Simulation summary

Compound, Space group, Case, Theory, Remark, Result
HfZr2N3 (hafnium zirconium nitride), Pmmn, "(010)-oriented surface, 9.2 Å film", r²SCAN, doubtful, mean density of states in a window of roughly ±0.2 eV centred on EF 0.397 states/eV per atom
TiSn2Se6, -, sheet, PBEsol, -, mean density of states in a window of roughly ±0.4 eV centred on EF 0.261 states/eV per atom
shandite-type Ni3Sn2S2, -, "Cl on the S site, 1 in 8", PET-MAD-S 1.6 (machine-learned potential), -, substitution energy E_sub 0.72 eV
Sn2PtS3Se3, Cm, "sheet, 1 layer", PBE, -, direction-averaged hole mass mh (harmonic mean) 0.403 m_0